At the r²SCAN level, the (100) surface of orthorhombic O4TiV [Pmma] (t_film = 5.7 Å) shows an avg. NN distance r_NN of 1.808 Å, a z_max − z_min of the slab's atomic positions of 4.613 Å and a separation of the closest pair of atoms of 1.730 Å.
At the r²SCAN level, the (100) surface of tetragonal Co3Mn4Rh [I4/mmm] (t_film = 4.0 Å) shows an avg. NN distance r_NN of 2.476 Å, a z_max − z_min of the slab's atomic positions of 3.024 Å and a separation of the closest pair of atoms of 2.308 Å.
At the GGA-PBEsol level, the (010) surface of monoclinic IrPdSi2 [P21/m] (t_film = 8.8 Å) shows an avg. NN distance r_NN of 2.360 Å, a z_max − z_min of the slab's atomic positions of 6.848 Å and a separation of the closest pair of atoms of 2.307 Å.
At the HSE06+D3 level, an isolated sheet of trigonal Ca2In2S5 [P-3m1] (2 layers thick) shows an avg. NN distance r_NN of 2.544 Å, a thickness d from the bottommost to the topmost atom of 29.32 Å and a mean layer spacing of 16.21 Å.
At the r²SCAN level, the (010) surface of monoclinic AlAs5Ga4 [Cm] (t_film = 4.0 Å) shows an avg. NN distance r_NN of 2.388 Å, a z_max − z_min of the slab's atomic positions of 2.511 Å and a separation of the closest pair of atoms of 2.385 Å.
At the r²SCAN level, the (11-20) surface of Ba3SrPt3 [R-3] (9.3 Å film) shows an avg. NN distance r_NN of 2.919 Å, a z_max − z_min of the slab's atomic positions of 8.882 Å and a separation of the closest pair of atoms of 2.707 Å.
According to GGA-PBEsol, a (101)-cut slab of RuV5W4 (around 9 Å thick, {510} surface in the parent cubic setting, substitutional Nb on the outermost V sites) has an avg. NN distance r_NN of 2.560 Å, a thickness d from the bottommost to the topmost atom of 8.344 Å and a nearest-neighbour separation between a substitutional atom and the host film of 2.546 Å.
At the GGA-PBEsol level, the (11-20) surface of trigonal C2S2Ti3Zr [P3m1] (t_film = 4.8 Å) shows an avg. NN distance r_NN of 2.168 Å, a z_max − z_min of the slab's atomic positions of 3.850 Å and a separation of the closest pair of atoms of 2.020 Å.
According to r²SCAN, the (110) surface of cubic Ba2LuO6W [Fm-3m] (t_film = 5.9 Å) has an avg. NN distance r_NN of 2.073 Å, a z_max − z_min of the slab's atomic positions of 5.047 Å and a separation of the closest pair of atoms of 1.785 Å.
At the r²SCAN level, the (0001) surface of rhombohedral Mo3Nb [R-3m] (t_film = 5.5 Å) shows an avg. NN distance r_NN of 2.547 Å, a z_max − z_min of the slab's atomic positions of 4.333 Å and a separation of the closest pair of atoms of 2.474 Å.
At the r²SCAN level, the (100) surface of tetragonal Nb2RuSi2 [P4/mbm] (t_film = 9.1 Å) shows an avg. NN distance r_NN of 2.491 Å, a z_max − z_min of the slab's atomic positions of 8.138 Å and a separation of the closest pair of atoms of 2.331 Å.
At the r²SCAN level, the (110) surface of Fr2NbBr6 [Fm-3m] (11.4 Å film) shows an avg. NN distance r_NN of 2.853 Å, a z_max − z_min of the slab's atomic positions of 11.36 Å and a separation of the closest pair of atoms of 2.548 Å.
According to r²SCAN, the (110) surface of tetragonal GePtRu3Si3 [P4mm] (t_film = 6.3 Å) has an avg. NN distance r_NN of 2.458 Å, a z_max − z_min of the slab's atomic positions of 5.011 Å and a separation of the closest pair of atoms of 2.375 Å.
According to r²SCAN, the (100) surface of tetragonal Au2MgSc2 [P4/mbm] (t_film = 15.3 Å) has an avg. NN distance r_NN of 2.785 Å, a z_max − z_min of the slab's atomic positions of 13.72 Å and a separation of the closest pair of atoms of 2.734 Å.
At the r²SCAN level, the (010) surface of InAuNiSn [C2/m] (4.1 Å film) shows an avg. NN distance r_NN of 2.567 Å, a z_max − z_min of the slab's atomic positions of 3.154 Å and a separation of the closest pair of atoms of 2.519 Å.
According to r²SCAN, the (100) surface of tetragonal IrPdSnZn [I-4m2] (t_film = 10.3 Å) has an avg. NN distance r_NN of 2.650 Å, a z_max − z_min of the slab's atomic positions of 8.886 Å and a separation of the closest pair of atoms of 2.554 Å.
According to r²SCAN, the (001) surface of LiO2 [Pa-3] (9.6 Å film) has an avg. NN distance r_NN of 1.555 Å and a z_max − z_min of the slab's atomic positions of 6.868 Å.
At the r²SCAN level, the (10-11) surface of rhombohedral AgCu8 [R-3] (t_film = 7.6 Å) shows an avg. NN distance r_NN of 2.469 Å, a z_max − z_min of the slab's atomic positions of 6.799 Å and a separation of the closest pair of atoms of 2.395 Å.
At the r²SCAN level, the (100) surface of tetragonal Hg3S4Sn [I-42m] (t_film = 6.0 Å) shows an avg. NN distance r_NN of 2.357 Å, a z_max − z_min of the slab's atomic positions of 6.296 Å and a separation of the closest pair of atoms of 2.331 Å.
At the r²SCAN level, the (010) surface of monoclinic Ag5SeTe2 [C2/c] (t_film = 13.4 Å) shows an avg. NN distance r_NN of 2.631 Å, a z_max − z_min of the slab's atomic positions of 10.81 Å and a separation of the closest pair of atoms of 2.468 Å.
According to GGA-PBEsol, the (0001) surface of hexagonal Co [P6/mmm] (t_film = 3.2 Å) has an avg. NN distance r_NN of 2.201 Å, a z_max − z_min of the slab's atomic positions of 2.149 Å and a separation of the closest pair of atoms of 2.149 Å.
At the r²SCAN level, the (100) surface of MgCd2Hg2S5 [Imm2] (8.2 Å film) shows an avg. NN distance r_NN of 2.463 Å, a z_max − z_min of the slab's atomic positions of 6.660 Å and a separation of the closest pair of atoms of 2.389 Å.
At the HSE level, the (11-20) surface of rhombohedral AcCuF6 [R-3m] (t_film = 3.6 Å) shows an avg. NN distance r_NN of 1.979 Å, a z_max − z_min of the slab's atomic positions of 2.545 Å and a separation of the closest pair of atoms of 1.904 Å.
At the r²SCAN level, the (11-20) surface of Ni2Ag2In5Bi [P3m1] (9.0 Å film) shows an avg. NN distance r_NN of 2.615 Å, a z_max − z_min of the slab's atomic positions of 7.597 Å and a separation of the closest pair of atoms of 2.504 Å.
According to r²SCAN, the (100) surface of orthorhombic Ge2La3Ni2 [Immm] (t_film = 8.5 Å) has an avg. NN distance r_NN of 2.625 Å, a z_max − z_min of the slab's atomic positions of 6.565 Å and a separation of the closest pair of atoms of 2.277 Å.
According to r²SCAN, the (100) surface of tetragonal AgCa2 [I4/mmm] (t_film = 9.2 Å) has an avg. NN distance r_NN of 3.128 Å, a z_max − z_min of the slab's atomic positions of 7.382 Å and a separation of the closest pair of atoms of 3.089 Å.
According to HSE, the (100) surface of NaBGeO4 [I-4] (9.6 Å film) has an avg. NN distance r_NN of 1.603 Å, a z_max − z_min of the slab's atomic positions of 9.233 Å and a separation of the closest pair of atoms of 1.281 Å.
At the r²SCAN level, the (110) surface of Pd2Ag2Al [I4/mmm] (4.1 Å film) shows an avg. NN distance r_NN of 2.630 Å, a z_max − z_min of the slab's atomic positions of 2.166 Å and a separation of the closest pair of atoms of 2.515 Å.
According to GGA-PBEsol, the (001) surface of orthorhombic MnPRh [Pnma] (t_film = 10.5 Å) has an avg. NN distance r_NN of 2.318 Å, a z_max − z_min of the slab's atomic positions of 9.088 Å and a separation of the closest pair of atoms of 2.245 Å.
According to GGA-PBEsol, the (010) surface of BaZnIn [C2/m] (5.0 Å film) has an avg. NN distance r_NN of 2.852 Å, a z_max − z_min of the slab's atomic positions of 3.187 Å and a separation of the closest pair of atoms of 2.462 Å.
According to GGA-PBEsol, the (010) surface of monoclinic IO2PbSb [P21/m] (t_film = 10.6 Å) has an avg. NN distance r_NN of 2.314 Å, a z_max − z_min of the slab's atomic positions of 8.302 Å and a separation of the closest pair of atoms of 1.976 Å.
According to r²SCAN, the (010) surface of monoclinic BiOsSe [P21/c] (t_film = 12.8 Å) has an avg. NN distance r_NN of 2.516 Å, a z_max − z_min of the slab's atomic positions of 11.66 Å and a separation of the closest pair of atoms of 2.351 Å.